Simulation summary

Compound, Symmetry, Method, Calculated VBM–CBM gap [eV]
C19H17Cl2PPd, "P-1, triclinic", hybrid DFT (HSE06), 3.5
Ce4O4I3Cl, P4mm, hybrid DFT (HSE06), 2.8
C5H3N3O2, "P21/c, monoclinic", r²SCAN+rVV10, 3.3
TlHg2PdF8, "P-1, triclinic", hybrid DFT (HSE06), 2.3